With ωB97X-D3(BJ), we obtain for gaseous Cu(P(CH3)3)(SiH3) a dipole moment of 9.17 D.